Computed values

At the r²SCAN+rVV10 level, Na2CeSb2S6 (C2/m, no. 12) shows a magnitude of the Sb quadrupole coupling constant of 53.5 MHz and a max. NQR freq. (Sb) of 15.9 MHz. According to r²SCAN+rVV10, SrRuB (P4/nmm, no. 129) has a magnitude of the Ru quadrupole coupling constant of 187 MHz, a max. NQR freq. (Ru) of 56.2 MHz, an EFG tensor eigenvalue V_zz for B of 1.76 ×10²¹ V/m², a B quadrupolar asymmetry parameter η_Q of 0.00, a magnitude of the B quadrupole coupling constant of 1.73 MHz and a max. NQR freq. (B) of 0.866 MHz. At the r²SCAN+rVV10 level, RbBePaSe4 (P21/m, no. 11) shows a magnitude of the Be quadrupole coupling constant of 0.130 MHz and a max. NQR freq. (Be) of 0.072 MHz. According to r2SCAN, La2RhGa4Sn2 (I4/mmm) has a magnitude of the Ga quadrupole coupling constant of 9.28 MHz and a max. NQR freq. (Ga) of 5.16 MHz. According to r²SCAN+rVV10, C10H10AuN2O2S8 (P21/c, no. 14) has a magnitude of the O quadrupole coupling constant of 10.3 MHz and a max. NQR freq. (O) of 2.74 MHz. According to r²SCAN+rVV10, BiInSn2Te4 (I-4m2) has a magnitude of the In quadrupole coupling constant of 31.0 MHz and a max. NQR freq. (In) of 5.17 MHz. At the r²SCAN+rVV10 level, C8H12MnN2O4S (Pmc21) shows a magnitude of the Mn quadrupole coupling constant of 19.4 MHz, a max. NQR freq. (Mn) of 5.31 MHz, an EFG tensor eigenvalue V_zz for S of 0.82 ×10²¹ V/m², a S quadrupolar asymmetry parameter η_Q of 0.57, a magnitude of the S quadrupole coupling constant of 1.37 MHz and a max. NQR freq. (S) of 0.724 MHz. According to r2SCAN, Nb6MoCo (I4/mmm, no. 139) has a magnitude of the Co quadrupole coupling constant of 8.23 MHz and a max. NQR freq. (Co) of 1.76 MHz. At the r2SCAN level, Pt2SbS4 (I41/a) shows a magnitude of the S quadrupole coupling constant of 5.27 MHz and a max. NQR freq. (S) of 3.00 MHz. At the r²SCAN+rVV10 level, C8H8BrClO (P21/c, no. 14) shows a magnitude of the Br quadrupole coupling constant of 527 MHz, a max. NQR freq. (Br) of 264 MHz, an EFG tensor eigenvalue V_zz for Cl of 34.8 ×10²¹ V/m², a Cl quadrupolar asymmetry parameter η_Q of 0.09, a magnitude of the Cl quadrupole coupling constant of 68.8 MHz and a max. NQR freq. (Cl) of 34.4 MHz. According to r2SCAN, Au2InAl (R-3m) has a magnitude of the Al quadrupole coupling constant of 6.42 MHz and a max. NQR freq. (Al) of 1.93 MHz. At the r²SCAN+rVV10 level, C13H8I2O (Ccc2, no. 37) shows a magnitude of the I quadrupole coupling constant of 1785 MHz and a max. NQR freq. (I) of 535 MHz.